Computed values

r²SCAN+rVV10 predicts that Au (100) (Fm3̄m) deposited on Th₃P₄ (100) (I4̄3d) has a smallest cross-interface atomic separation of 2.38 angstrom and an interfacial dipole energy of 1.87 eV.

r²SCAN+rVV10 predicts that I4/mmm TiGa3(001) on I41/amd Mg2NF(001) has a smallest cross-interface atomic separation of 1.97 angstrom and an interfacial dipole energy of 1.67 eV.

r²SCAN+rVV10 predicts that Cmmm Nb5B6(010) on Fm-3m Mg2Si(111) has a smallest cross-interface atomic separation of 2.32 angstrom and an interfacial dipole energy of 0.881 eV.

r²SCAN+rVV10 gives LaCd (110) (Pm3̄m) deposited on BaZrO₃ (100) (Pm3̄m), fit 2 a smallest cross-interface atomic separation of 2.58 angstrom and an interfacial dipole energy of 1.33 eV.

r²SCAN+rVV10 predicts that Ir₂P (100) (Fm3̄m) deposited on Ba₂ZnO₃ (001) (C2/c) has a smallest cross-interface atomic separation of 2.12 angstrom and an interfacial dipole energy of 2.77 eV.

r²SCAN+rVV10 predicts that W (100) (Im3̄m) deposited on B₄C (010) (Cm) has a smallest cross-interface atomic separation of 2.12 angstrom.

r²SCAN+rVV10 gives LiGa (110) (Fd3̄m) deposited on LaYO₃ (001) (Pnma) a smallest cross-interface atomic separation of 1.83 angstrom.

r²SCAN+rVV10 gives IrSi (011) (Pnma) deposited on Rb₃AuO (100) (Pm3̄m) a smallest cross-interface atomic separation of 1.62 angstrom and an interfacial dipole energy of 3.08 eV.

r²SCAN+rVV10 predicts that MoP (101̄1) (P6̄m2) deposited on FeGa₃ (111) (P4₂/mnm), fit 2 has a smallest cross-interface atomic separation of 2.34 angstrom and an interfacial dipole energy of 0.523 eV.

r²SCAN+rVV10 predicts that P42/mnm TaO2(100) on R-3m Al4C3(0001) has a smallest cross-interface atomic separation of 1.87 angstrom and an interfacial dipole energy of 1.45 eV.

r²SCAN+rVV10 gives TaSi₂ (101̄0) (P6₄22) deposited on Ca₃SiO (001) (Pnma) a smallest cross-interface atomic separation of 2.62 angstrom and an interfacial dipole energy of 1.68 eV.

r²SCAN+rVV10 gives Fd-3m LaRh2(100) on Fd-3m C(100) a smallest cross-interface atomic separation of 1.91 angstrom.

r²SCAN+rVV10 predicts that Cu (100) (Fm3̄m) deposited on GdAlO₃ (100) (Pnma) has a smallest cross-interface atomic separation of 2.00 angstrom and an interfacial dipole energy of 0.719 eV.

r²SCAN+rVV10 gives Mo₂GaC (0001) (P6₃/mmc) deposited on MnPS₃ (001) (C2/m) a smallest cross-interface atomic separation of 2.40 angstrom and an interfacial dipole energy of -0.0620 eV.

r²SCAN+rVV10 predicts that Im-3m Nb(110) on Fm-3m ZrO2(111) has a smallest cross-interface atomic separation of 2.19 angstrom and an interfacial dipole energy of 0.662 eV.

r²SCAN+rVV10 gives W (110) (Im3̄m) deposited on SrBi₂Ta₂O₉ (100) (Cmc2₁) a smallest cross-interface atomic separation of 2.00 angstrom and an interfacial dipole energy of -0.815 eV.

r²SCAN+rVV10 gives W₅Si₃ (110) (I4/mcm) deposited on InP (110) (F4̄3m) a smallest cross-interface atomic separation of 2.33 angstrom and an interfacial dipole energy of -0.0322 eV.

r²SCAN+rVV10 gives Pt (100) (Fm3̄m) deposited on BaCO₃ (101) (Pnma) a smallest cross-interface atomic separation of 2.13 angstrom and an interfacial dipole energy of 2.12 eV.

r²SCAN+rVV10 gives Ni₃S₂ (011̄2) (R32) deposited on CsCl (110) (Pm3̄m) a smallest cross-interface atomic separation of 2.31 angstrom and an interfacial dipole energy of 2.59 eV.

r²SCAN+rVV10 predicts that Y₂C (101̄4) (R3̄m) deposited on AlInN₂ (110) (Pmc2₁) [wurtzite (10-10)] has a smallest cross-interface atomic separation of 2.11 angstrom and an interfacial dipole energy of -0.767 eV.

r²SCAN+rVV10 predicts that Nb₃B₂ (110) (P4/mbm) deposited on YScO₃ (100) (Pnma) has a smallest cross-interface atomic separation of 2.17 angstrom and an interfacial dipole energy of 2.07 eV.

r²SCAN+rVV10 predicts that NbTe₄ (100) (P4/mcc) deposited on Pd₂Si (101̄0) (P6̄2m) has a smallest cross-interface atomic separation of 2.54 angstrom and a ΔΦ (NbTe₄ relative to Pd₂Si) of 0.203 eV.

r²SCAN+rVV10 gives I4/mmm Hf3Te2(001) on P63/mmc BN(0001) a smallest cross-interface atomic separation of 3.60 angstrom and an interfacial dipole energy of 0.213 eV.

r²SCAN+rVV10 gives TiAl (101) (P4/mmm) deposited on RuGa₂ (010) (Fddd) a smallest cross-interface atomic separation of 2.43 angstrom and an interfacial dipole energy of -0.429 eV.

r²SCAN+rVV10 gives Zr₃AlN (010) (Cmcm) deposited on TlI (010) (Cmcm) a smallest cross-interface atomic separation of 2.96 angstrom and an interfacial dipole energy of 0.170 eV.

r²SCAN+rVV10 gives Zr₂Ni (211) (I4/mcm) deposited on MgO (100) (Fm3̄m) a smallest cross-interface atomic separation of 2.26 angstrom and an interfacial dipole energy of 2.01 eV.

r²SCAN+rVV10 predicts that Ni₃S₂ (101̄1) (R32) deposited on TbN (100) (Fm3̄m) has a smallest cross-interface atomic separation of 1.92 angstrom and an interfacial dipole energy of 1.38 eV.

r²SCAN+rVV10 gives HfRu (110) (Pm3̄m) deposited on Si₂N₂O (010) (Cmc2₁) a smallest cross-interface atomic separation of 2.23 angstrom and an interfacial dipole energy of -0.112 eV.

r²SCAN+rVV10 gives Fe (110) (Im3̄m) deposited on Cr₂AlC (0001) (P6₃/mmc) a smallest cross-interface atomic separation of 2.32 angstrom.

r²SCAN+rVV10 predicts that Pnnm PtGe2(110) on R-3m LiCoO2(10-14) has a smallest cross-interface atomic separation of 1.91 angstrom and an interfacial dipole energy of 0.210 eV.

r²SCAN+rVV10 predicts that YbPd (110) (Pm3̄m) deposited on HgCdTe₂ (100) (P4̄m2) [zincblende (110)] has a smallest cross-interface atomic separation of 2.68 angstrom and an interfacial dipole energy of -1.14 eV.

r²SCAN+rVV10 predicts that Ni (111) (Fm3̄m) deposited on ThS₂ (001) (Pnma) has a smallest cross-interface atomic separation of 2.27 angstrom and an interfacial dipole energy of 0.924 eV.